[r²SCAN+rVV10] Y6SnBi2Te3 [C2/m, no. 12]: resistivity–mean free path product along the worst axis = 27.2 ×10⁻¹⁶ Ω m²
[r2SCAN meta-GGA] ScHfPd2 [P4/mmm, no. 123]: resistivity–mean free path product along the worst axis = 7.83 ×10⁻¹⁶ Ω m²
[r2SCAN meta-GGA] La4IrAg3 [P4/mmm, no. 123]: resistivity–mean free path product along the worst axis = 18.4 ×10⁻¹⁶ Ω m²
[r2SCAN meta-GGA] Mg2IrBi [P4/mmm, no. 123]: resistivity–mean free path product along the worst axis = 16.0 ×10⁻¹⁶ Ω m²